| Formula | Symmetry | Case | Theory | Remark | Result |
|---|---|---|---|---|---|
| intermetallic Co3Pd2Ni3 | Pm | ε_biax = -1% in the (001) plane | DFT (PBE) | - | unit-cell edge length a 4.441 Å; b-axis lattice constant 2.576 Å; lattice parameter c 8.417 Å; crystal density 9.757 g/cm^3; mean nearest-neighbour (NN) spacing 2.502 Å; d_min(Ni–first shell) 2.448 Å |
| tungsten tantalum sulfide WTaS4 | P-6m2 | - | DFT (LDA) | doubtful: it includes the strain energy of another functional's geometry | formation energy -1.11 eV atom⁻¹ |